First-principles data

With RPBE//r²SCAN+rVV10, we obtain for the removal of one surface atom as H2O(g) on initially bare monoclinic WO3(001), after adsorbing 1.8 HF per nm² (1.08 nm² cell) (remark: not checked against measurements; an upper bound) a minimum removal energy over the sites sampled, any ligands coming from the surface of 0.51 eV.

With RPBE//r²SCAN+rVV10, we obtain for the removal of one surface atom as Ga(g) on O-covered GaAs(110) at a coverage of 17.7 O atoms/nm², starting from the clean surface (1.35 nm² supercell) (remark: not checked against measurements; a rebuilt layer, which a real surface needn't reach; an upper bound) a minimum removal energy over the sites sampled, any ligands coming from the surface of 5.61 eV.

Calculations on the removal of one surface atom as GeCl2(g) on Ge(110), with one H on each top Ge atom, after adsorbing 4.4 HCl per nm² (1.36 nm² cell) with HSE06//r²SCAN+rVV10 (remark: not checked against measurements; a rebuilt layer, which a real surface needn't reach; an upper bound) yield a minimum removal energy over the sites sampled, any ligands coming from the surface of 0.58 eV.

Calculations on the removal of one surface atom as SrF2(g) on tetragonal SrTiO₃(001) with a TiO₂ top layer, originally bare, after O-to-F substitution of 0.8 O per nm² at 2 F per replaced O (1.21 nm² supercell) with HSE06//r²SCAN+rVV10 (remark: not checked against measurements; an upper bound) yield a minimum removal energy over the sites sampled, any ligands coming from the surface of 4.93 eV.

With RPBE//r²SCAN+rVV10, we obtain for the removal of one surface atom as AlF3(g) on rearranged form of fluorinated α-Al2O3(1-102), with terminal F and bridging F, after replacing 4.9 O per nm² by 2 F each (1.22 nm² supercell) (remark: not checked against measurements; a rebuilt layer, which a real surface needn't reach; an upper bound) a minimum removal energy over the sites sampled, any ligands coming from the surface of 1.76 eV.

Calculations on the removal of one surface atom as SiBr4(g) on HBr/SiO₂(0001) (α-quartz, 7.0 molecules nm⁻² adsorbed on the clean siloxane-bridged surface) (1.44 nm² supercell) with r²SCAN+rVV10 (remark: not checked against measurements; a rebuilt layer, which a real surface needn't reach; an upper bound) yield a minimum removal energy over the sites sampled, any ligands coming from the surface of 6.07 eV.

Calculations on the removal of one surface atom as InBr3(g) on initially bare a-InGaZnO₄ with 6.0 HBr adsorbed per nm² (1.16 nm² supercell) with HSE06//r²SCAN+rVV10 (remark: not checked against measurements; a rebuilt layer, which a real surface needn't reach; an upper bound; one patch of a glass that a learned potential made) yield a minimum removal energy over the sites sampled, any ligands coming from the surface of 3.43 eV.